Computed values

1. La2PdCuGe2 in P-6m2, +1.6% uniaxial strain along [1-100]: DFT-PBEsol electronic DOS in a window of about ±0.2 eV centered on the Fermi energy 0.700 states/eV per atom, E_strain 1.826 meV per atom, uniaxial tensile stress (negative in compression) 1.592 GPa
2. TiInSeS in R3m, lattice fixed to that of ZrInSeS: r²SCAN-L electronic DOS in a window of about ±0.2 eV centered on the Fermi energy 0.858 states/eV per atom, average v_F 2.614 10⁵ m/s
3. IrCu4Al3 in P3m1: DFT-HSE06 (remark: doubtful: it includes the strain energy of another functional's geometry) ΔH_f -0.1 eV atom⁻¹
4. Rh3CoGa2 in P2/m: DFT-r2SCAN cell volume per atom 13 A^3/atom
5. Y2ZnGeO6 in R-3: MS1 cell volume per atom 11 A^3/atom
6. CaCd4Zn2 in I4/mmm: MACE-MPA-0 (machine-learned potential) stiffness matrix element C44 16.14 GPa, VRH Poisson's ratio 0.414
7. HfV2B6 in P6/mmm: DFT-PBEsol cell volume per atom 8 A^3/atom
8. LiHgBiF6 in P3: DFT-r2SCAN unit-cell edge length a 5.789 Å, lattice parameter c 3.792 Å, crystallographic density D_x 8.006 g/cm³, mean NN distance 2.173 Å